Simulation summary

[r²SCAN+rVV10] P63/mmc Tl(0001) on Pmmn Cu3Ge(100): interfacial work of separation = 1.36 J m⁻², shortest distance across the interface = 2.68 Å, contact potential = -1.26 eV
[r²SCAN+rVV10 with HSE06 band edges] AlAsO₄(0001) on Na₃P(0001): ΔEv (AlAsO₄ relative to Na₃P) = -5.05 eV, ΔEc (AlAsO₄ relative to Na₃P) = 0.0253 eV
[r²SCAN+rVV10 with HSE06 band edges] CaGa₄O₇(110) on Ba₃As₂O₈(0001): ΔEv (CaGa₄O₇ relative to Ba₃As₂O₈) = -0.0640 eV, ΔEc (CaGa₄O₇ relative to Ba₃As₂O₈) = -1.85 eV
[r²SCAN+rVV10] Ta(110)/BiTaO₄(010) stack: shortest distance across the interface = 1.93 Å, potential step due to the interface dipole = 2.17 eV
[r²SCAN+rVV10 with HSE06 band edges] KZnF₃(110) contacted by Bi(0001) (remark: this method failed a lab check: a barrier's change between two metals on one substrate): n-type Schottky barrier height = 1.49 eV, p-type Schottky barrier height = 4.89 eV
[r²SCAN with HSE06's edges] rock-salt hafnium nitride, partner: GaN(10-10), face: (1 1 1): electron injection barrier E_CBM − EF at the junction with GaN(101̄0) (r2SCAN, HSE06-corrected band edges) = 1.23 eV, p-type Schottky barrier height on GaN(101̄0) (r2SCAN with HSE06 band edges) = 1.97 eV
[r²SCAN with HSE06 band edges] AlAs(001)–TiN interface (remark: this method failed a lab check: a barrier's change between two contacts on one III–V crystal; this method failed a lab check: a barrier's change between two nitrides or other such compounds on Si or Ge): n-type Schottky barrier height = 1.12 eV, p-type Schottky barrier height = 0.872 eV
[r²SCAN] AgAl₂CuTe₄ (I4̄, #82): enthalpy of formation = -0.42 eV per atom
[r²SCAN+rVV10] cubic C(111)/NiTiO₃(0001) stack: shortest distance across the interface = 1.98 Å
[r²SCAN+rVV10 with HSE06 band edges] hexagonal MoS₂(0001) on AlInP₂(112) [zincblende (110)]: ΔEv (MoS₂ relative to AlInP₂) = 0.0675 eV, ΔEc (MoS₂ relative to AlInP₂) = -0.673 eV
[r²SCAN+rVV10] Pm-3m SrTiO3(100) on Fm-3m PbSe(100): interfacial work of separation = 0.564 J m⁻², shortest distance across the interface = 2.72 Å, potential step due to the interface dipole = 0.0110 eV
[r²SCAN+rVV10] Zr₂InN(101̄0)/TiN(100) stack: interfacial work of separation = 1.10 J m⁻², shortest distance across the interface = 2.25 Å, contact potential = 0.978 eV
[r²SCAN+rVV10 with HSE06 band edges] Sr₄P₂O(001) on InNbO₄(111̄): ΔEv (Sr₄P₂O relative to InNbO₄) = 2.67 eV, ΔEc (Sr₄P₂O relative to InNbO₄) = -0.296 eV
[r²SCAN+rVV10 with HSE06 band edges] I-42d CuAlTe2(110) on Fm-3m Na2Te(111): ΔEv (CuAlTe₂ relative to Na₂Te) = 0.659 eV, ΔEc (CuAlTe₂ relative to Na₂Te) = 0.0498 eV
[r²SCAN+rVV10 with HSE06 band edges] Pnma Ni2Si(100) on C2/c SrSiO3(11-1) (remark: this method failed a lab check: a barrier's change between two metals on one substrate): n-type Schottky barrier height = 2.20 eV, p-type Schottky barrier height = 4.26 eV
[r²SCAN+rVV10] Fm-3m Au(111) on P63/mmc La(0001), fit 2: interfacial work of separation = 3.07 J m⁻², shortest distance across the interface = 2.93 Å, contact potential = 1.99 eV